Simulation summary

Calculations on the zirconium copper germanide Zr$_2$CuGe$_4$ [Cmcm] (r2SCAN-relaxed structure, c < a < b) with HSE06 + Boltzmann transport with a constant relaxation time (remark: the same calculation in r2SCAN missed its lab check on Hall coefficients for a constant mean free path; so anisotropic that a polycrystal's value can lie far from the mean) yield an ordinary weak-field Hall coefficient at 295 K (negative if electron-like) (field along a) of 10.0 ×10⁻¹⁰ m³/C, an ordinary weak-field Hall coefficient at 295 K (negative if electron-like) (field along b) of 1.33 ×10⁻¹⁰ m³/C, an ordinary weak-field Hall coefficient at 295 K (negative if electron-like) (field along c) of 10.1 ×10⁻¹⁰ m³/C and an ordinary weak-field Hall coefficient at 295 K (negative if electron-like) (averaged over directions) of 7.16 ×10⁻¹⁰ m³/C. Calculations on the lithium copper silicide LiCu$_2$Si [Fm$\bar{3}$m] (r2SCAN-optimized geometry) with r2SCAN + Boltzmann transport with a constant mean free path (remark: this method missed its lab check) yield an ordinary weak-field Hall coefficient at 295 K (negative if electron-like) of 1.62 ×10⁻¹⁰ m³/C. Calculations on the tantalum silicide Ta$_2$Si [I4/mcm] (r2SCAN-optimized geometry) with r2SCAN with spin–orbit coupling + Boltzmann transport with a constant mean free path (remark: the same calculation in r2SCAN missed its lab check) yield an ordinary weak-field Hall coefficient at 295 K (negative if electron-like) (field along a) of -3.85 ×10⁻¹⁰ m³/C, an ordinary weak-field Hall coefficient at 295 K (negative if electron-like) (field along c) of -14.3 ×10⁻¹⁰ m³/C and an ordinary weak-field Hall coefficient at 295 K (negative if electron-like) (averaged over directions) of -7.35 ×10⁻¹⁰ m³/C. Calculations on L10 VRh (r2SCAN-optimized geometry) with r2SCAN with spin–orbit coupling + Boltzmann transport with a constant relaxation time (remark: the same calculation in r2SCAN missed its lab check on Hall coefficients for a constant mean free path; the lattice has imaginary phonons at 295 K in one or more functionals) yield an ordinary weak-field Hall coefficient at 295 K (negative if electron-like) (field along a) of 1.46 ×10⁻¹⁰ m³/C, an ordinary weak-field Hall coefficient at 295 K (negative if electron-like) (field along c) of 1.22 ×10⁻¹⁰ m³/C and an ordinary weak-field Hall coefficient at 295 K (negative if electron-like) (averaged over directions) of 1.38 ×10⁻¹⁰ m³/C. With r2SCAN + Boltzmann transport with a constant mean free path, we obtain for SrCuP [P63/mmc] (r2SCAN structure) (remark: this method missed its lab check; its Fermi surface is small, so slight doping could change this greatly; it has a gap, or nearly one, in some functional, so may be no metal; the mean Hall coefficient's sign depends on the scattering that is assumed; the bands' parts of the mean Hall coefficient nearly cancel, so unequal scattering could change even its sign; so anisotropic that a polycrystal's value can lie far from the mean) an ordinary weak-field Hall coefficient at 295 K (negative if electron-like) (field along a) of -70.7 ×10⁻¹⁰ m³/C, an ordinary weak-field Hall coefficient at 295 K (negative if electron-like) (field along c) of 114 ×10⁻¹⁰ m³/C and an ordinary weak-field Hall coefficient at 295 K (negative if electron-like) (averaged over directions) of -9.31 ×10⁻¹⁰ m³/C. Calculations on Sr$_3$In$_4$Pb intermetallic [Cmcm] (crystal structure from r²SCAN, cell edges a, b, c in order of increasing length) with r2SCAN + Boltzmann transport with a constant relaxation time (remark: this method missed its lab check on Hall coefficients for a constant mean free path; the mean Hall coefficient's sign depends on the scattering that is assumed; so anisotropic that a polycrystal's value can lie far from the mean) yield an ordinary weak-field Hall coefficient at 295 K (negative if electron-like) (field along a) of -22.4 ×10⁻¹⁰ m³/C, an ordinary weak-field Hall coefficient at 295 K (negative if electron-like) (field along b) of 30.2 ×10⁻¹⁰ m³/C, an ordinary weak-field Hall coefficient at 295 K (negative if electron-like) (field along c) of 69.4 ×10⁻¹⁰ m³/C and an ordinary weak-field Hall coefficient at 295 K (negative if electron-like) (averaged over directions) of 25.7 ×10⁻¹⁰ m³/C. Calculations on orthorhombic Y$_3$Ge$_5$ (r2SCAN-optimized geometry with lattice parameters a < c < b) with r2SCAN with spin–orbit coupling + Boltzmann transport with a constant mean free path (remark: the same calculation in r2SCAN missed its lab check; a component's sign depends on the scattering that is assumed; so anisotropic that a polycrystal's value can lie far from the mean) yield an ordinary weak-field Hall coefficient at 295 K (negative if electron-like) (field along a) of 6.58 ×10⁻¹⁰ m³/C, an ordinary weak-field Hall coefficient at 295 K (negative if electron-like) (field along b) of 7.51 ×10⁻¹⁰ m³/C, an ordinary weak-field Hall coefficient at 295 K (negative if electron-like) (field along c) of 2.06 ×10⁻¹⁰ m³/C and an ordinary weak-field Hall coefficient at 295 K (negative if electron-like) (averaged over directions) of 5.38 ×10⁻¹⁰ m³/C. Calculations on Pt$_2$Ga intermetallic [Pmma] (r2SCAN-optimized geometry with lattice parameters b < c < a) with r2SCAN with spin–orbit coupling + Boltzmann transport with a constant relaxation time (remark: the same calculation in r2SCAN missed its lab check on Hall coefficients for a constant mean free path) yield an ordinary weak-field Hall coefficient at 295 K (negative if electron-like) (field along a) of -18.5 ×10⁻¹⁰ m³/C, an ordinary weak-field Hall coefficient at 295 K (negative if electron-like) (field along b) of -26.0 ×10⁻¹⁰ m³/C, an ordinary weak-field Hall coefficient at 295 K (negative if electron-like) (field along c) of 6.82 ×10⁻¹⁰ m³/C and an ordinary weak-field Hall coefficient at 295 K (negative if electron-like) (averaged over directions) of -12.6 ×10⁻¹⁰ m³/C. Calculations on Ni2Ga3 [P-3m1] (r2SCAN structure) with r2SCAN + Boltzmann transport with a constant mean free path (remark: this method missed its lab check) yield an ordinary weak-field Hall coefficient at 295 K (negative if electron-like) (field along a) of 1.72 ×10⁻¹⁰ m³/C, an ordinary weak-field Hall coefficient at 295 K (negative if electron-like) (field along c) of 3.08 ×10⁻¹⁰ m³/C and an ordinary weak-field Hall coefficient at 295 K (negative if electron-like) (averaged over directions) of 2.17 ×10⁻¹⁰ m³/C. Calculations on the palladium tin phosphide Pd$_5$SnP [P4/mmm] (r2SCAN-optimized geometry) with LAK + Boltzmann transport with a constant mean free path (remark: the same calculation in r2SCAN missed its lab check; the mean Hall coefficient's sign depends on the scattering that is assumed) yield an ordinary weak-field Hall coefficient at 295 K (negative if electron-like) (field along a) of -0.839 ×10⁻¹⁰ m³/C, an ordinary weak-field Hall coefficient at 295 K (negative if electron-like) (field along c) of -2.89 ×10⁻¹⁰ m³/C and an ordinary weak-field Hall coefficient at 295 K (negative if electron-like) (averaged over directions) of -1.52 ×10⁻¹⁰ m³/C. Calculations on the hafnium copper antimonide Hf$_2$CuSb$_3$ [P$\bar{4}$m2] (r2SCAN-optimized geometry) with PBEsol + Boltzmann transport with a constant relaxation time (remark: the same calculation in r2SCAN missed its lab check on Hall coefficients for a constant mean free path; a component's sign depends on the scattering that is assumed; so anisotropic that a polycrystal's value can lie far from the mean) yield an ordinary weak-field Hall coefficient at 295 K (negative if electron-like) (field along a) of 0.928 ×10⁻¹⁰ m³/C, an ordinary weak-field Hall coefficient at 295 K (negative if electron-like) (field along c) of 1.14 ×10⁻¹⁰ m³/C and an ordinary weak-field Hall coefficient at 295 K (negative if electron-like) (averaged over directions) of 0.998 ×10⁻¹⁰ m³/C. Calculations on HfAu [P4/nmm] (r2SCAN structure) with r2SCAN with spin–orbit coupling + Boltzmann transport with a constant relaxation time (remark: the same calculation in r2SCAN missed its lab check on Hall coefficients for a constant mean free path; a component's sign depends on the scattering that is assumed) yield an ordinary weak-field Hall coefficient at 295 K (negative if electron-like) (field along a) of -0.495 ×10⁻¹⁰ m³/C, an ordinary weak-field Hall coefficient at 295 K (negative if electron-like) (field along c) of 2.01 ×10⁻¹⁰ m³/C and an ordinary weak-field Hall coefficient at 295 K (negative if electron-like) (averaged over directions) of 0.339 ×10⁻¹⁰ m³/C. Calculations on Li2AgPb [F-43m] (r2SCAN structure) with HSE06 + Boltzmann transport with a constant mean free path (remark: the same calculation in r2SCAN missed its lab check) yield an ordinary weak-field Hall coefficient at 295 K (negative if electron-like) of 2.38 ×10⁻¹⁰ m³/C. Calculations on Hf5CuSb3 [P63/mcm] (r2SCAN structure) with r2SCAN + Boltzmann transport with a constant relaxation time (remark: this method missed its lab check on Hall coefficients for a constant mean free path; so anisotropic that a polycrystal's value can lie far from the mean) yield an ordinary weak-field Hall coefficient at 295 K (negative if electron-like) (field along a) of 4.78 ×10⁻¹⁰ m³/C, an ordinary weak-field Hall coefficient at 295 K (negative if electron-like) (field along c) of -20.6 ×10⁻¹⁰ m³/C and an ordinary weak-field Hall coefficient at 295 K (negative if electron-like) (averaged over directions) of -3.68 ×10⁻¹⁰ m³/C. With r2SCAN + Boltzmann transport with electron-phonon scattering, we obtain for 1T-IrTe$_2$ (remark: this method missed its lab check on Hall coefficients for a constant mean free path; without dispersion, so weakly bound layers or chains may lie too far apart) an ordinary weak-field Hall coefficient at 295 K (negative if electron-like) (field along a) of -0.459 ×10⁻¹⁰ m³/C, an ordinary weak-field Hall coefficient at 295 K (negative if electron-like) (field along c) of -1.82 ×10⁻¹⁰ m³/C, an ordinary weak-field Hall coefficient at 295 K (negative if electron-like) (averaged over directions) of -0.912 ×10⁻¹⁰ m³/C and a phonon-limited Hall mobility at 295 K (from the means over directions) of 1.9 cm²/(V s). With r2SCAN + Boltzmann transport with a constant mean free path, we obtain for LuAu2 [I4/mmm] (r2SCAN structure) (remark: this method missed its lab check) an ordinary weak-field Hall coefficient at 295 K (negative if electron-like) (field along a) of -1.91 ×10⁻¹⁰ m³/C, an ordinary weak-field Hall coefficient at 295 K (negative if electron-like) (field along c) of 3.26 ×10⁻¹⁰ m³/C and an ordinary weak-field Hall coefficient at 295 K (negative if electron-like) (averaged over directions) of -0.188 ×10⁻¹⁰ m³/C. Calculations on SrIrIn$_2$ intermetallic [Cmcm] (r2SCAN-optimized geometry with lattice parameters a < c < b) with r2SCAN with spin–orbit coupling + Boltzmann transport with a constant mean free path (remark: the same calculation in r2SCAN missed its lab check; the mean Hall coefficient's sign depends on the scattering that is assumed; so anisotropic that a polycrystal's value can lie far from the mean) yield an ordinary weak-field Hall coefficient at 295 K (negative if electron-like) (field along a) of -4.78 ×10⁻¹⁰ m³/C, an ordinary weak-field Hall coefficient at 295 K (negative if electron-like) (field along b) of 1.40 ×10⁻¹⁰ m³/C, an ordinary weak-field Hall coefficient at 295 K (negative if electron-like) (field along c) of 1.38 ×10⁻¹⁰ m³/C and an ordinary weak-field Hall coefficient at 295 K (negative if electron-like) (averaged over directions) of -0.668 ×10⁻¹⁰ m³/C. With HSE06 + Boltzmann transport with a constant mean free path, we obtain for Ni3ZnB2 [C2/m] (r²SCAN geometry, b < c < a setting) (remark: the same calculation in r2SCAN missed its lab check) an ordinary weak-field Hall coefficient at 295 K (negative if electron-like) (averaged over directions) of 0.266 ×10⁻¹⁰ m³/C. Calculations on CuBe intermetallic [Pm$\bar{3}$m] (r2SCAN-optimized geometry) with r2SCAN + Boltzmann transport with a constant mean free path (remark: this method missed its lab check) yield an ordinary weak-field Hall coefficient at 295 K (negative if electron-like) of 0.452 ×10⁻¹⁰ m³/C. Calculations on LiBi intermetallic [P4/mmm] with r2SCAN + Boltzmann transport with electron-phonon scattering (remark: this method missed its lab check on Hall coefficients for a constant mean free path; so anisotropic that a polycrystal's value can lie far from the mean) yield an ordinary weak-field Hall coefficient at 295 K (negative if electron-like) (field along a) of 1.77 ×10⁻¹⁰ m³/C, an ordinary weak-field Hall coefficient at 295 K (negative if electron-like) (field along c) of -0.091 ×10⁻¹⁰ m³/C, an ordinary weak-field Hall coefficient at 295 K (negative if electron-like) (averaged over directions) of 1.15 ×10⁻¹⁰ m³/C and a phonon-limited Hall mobility at 295 K (from the means over directions) of 9.5 cm²/(V s). With LAK + Boltzmann transport with a constant mean free path, we obtain for Nb3AsTe3 [P63/m] (r2SCAN structure) (remark: the same calculation in r2SCAN missed its lab check; so anisotropic that a polycrystal's value can lie far from the mean) an ordinary weak-field Hall coefficient at 295 K (negative if electron-like) (field along a) of -8.86 ×10⁻¹⁰ m³/C, an ordinary weak-field Hall coefficient at 295 K (negative if electron-like) (field along c) of -28.3 ×10⁻¹⁰ m³/C and an ordinary weak-field Hall coefficient at 295 K (negative if electron-like) (averaged over directions) of -15.3 ×10⁻¹⁰ m³/C. Calculations on Li$_2$IrGa intermetallic [F$\bar{4}$3m] with PBEsol + Boltzmann transport with electron-phonon scattering (remark: the same calculation in r2SCAN missed its lab check on Hall coefficients for a constant mean free path) yield an ordinary weak-field Hall coefficient at 295 K (negative if electron-like) of 0.704 ×10⁻¹⁰ m³/C and a phonon-limited Hall mobility at 295 K of 11 cm²/(V s). Calculations on the lanthanum osmium germanide LaOsGe$_3$ [I4mm] (r2SCAN-optimized geometry) with PBEsol + Boltzmann transport with a constant relaxation time (remark: the same calculation in r2SCAN missed its lab check on Hall coefficients for a constant mean free path) yield an ordinary weak-field Hall coefficient at 295 K (negative if electron-like) (field along a) of 3.46 ×10⁻¹⁰ m³/C, an ordinary weak-field Hall coefficient at 295 K (negative if electron-like) (field along c) of 4.74 ×10⁻¹⁰ m³/C and an ordinary weak-field Hall coefficient at 295 K (negative if electron-like) (averaged over directions) of 3.89 ×10⁻¹⁰ m³/C. Calculations on Lu$_5$Tl$_3$ intermetallic [P6$_3$/mcm] (r2SCAN-optimized geometry) with LAK + Boltzmann transport with a constant mean free path (remark: the same calculation in r2SCAN missed its lab check; the mean Hall coefficient's sign depends on the scattering that is assumed) yield an ordinary weak-field Hall coefficient at 295 K (negative if electron-like) (field along a) of 3.77 ×10⁻¹⁰ m³/C, an ordinary weak-field Hall coefficient at 295 K (negative if electron-like) (field along c) of -5.58 ×10⁻¹⁰ m³/C and an ordinary weak-field Hall coefficient at 295 K (negative if electron-like) (averaged over directions) of 0.657 ×10⁻¹⁰ m³/C.